| Crystal | Space group | Case | Functional | Remark | Result |
|---|---|---|---|---|---|
| Al1 C2 Cr4 In1 (11-20) | P-6m2 | 7.2 Å film | LDA | doubtful | magnetic moment 0.48 μ_B/atom |
| Co3 Pd1 Pt1 (11-20) | R3m | 9.2 Å film | r2SCAN | - | magnetic moment 1.32 μ_B/atom |
| Ni1 Rh1 Ta3 V3 | R3 | - | LAK | - | density of states within about 0.4 eV of the Fermi energy 0.903 states/eV per atom |
| Al6 Ru1 | Cmcm | Ge_Ru center, 1 in 4 | r2SCAN | - | density of states within about 0.4 eV of the Fermi energy 0.349 states/eV per atom |
| Ag1 Bi1 Zn1 | C2/m | Sb_Zn center, 1 in 8 | HSE06 | - | density of states within about 0.4 eV of the Fermi energy 0.234 states/eV per atom |
| Au2 Ga2 Sn1 Sr1 (11-20) | P-3m1 | 6.8 Å film | HSE12s | doubtful: it includes the strain energy of another functional's geometry | surface energy σ 0.63 J/m^2 |
| LaPdGa | P-6m2 | - | LDA | - | density of states within about 0.4 eV of the Fermi energy 0.787 states/eV per atom |
| S2 Sn1 Te2 Zr1 | P3m1 | W_Sn center (next to 6 Te), 1 in 8 | r2SCAN+rVV10 | - | ΔE_sub 0.93 eV |
| RhNiCuGa | - | (110) film, about 8 Å thick | HSE06 | doubtful | work function Φ 4.90 eV |
| Nb2 Pt1 S6 | C2/m | two-dimensional crystal, 2 layers | LDA | - | density of states within about 0.2 eV of the Fermi energy 0.153 states/eV per atom |
| Ta2Co3Au2 | R-3m | (0001) surface, 19.9 Å film | PBEsol | doubtful: the cells may be in different spin or electronic states, so their differences needn't come from the stated change | density of states within about 0.2 eV of the Fermi energy 0.852 states/eV per atom |
| Ag2 Ge1 Hg1 S2 Te2 (110) | Fmm2 | 15.0 Å film | PBEsol | - | average nearest-neighbor distance ⟨dNN⟩ 2.450 Å; film thickness (nucleus to nucleus) 15.31 Å; shortest nearest-neighbor distance 2.237 Å |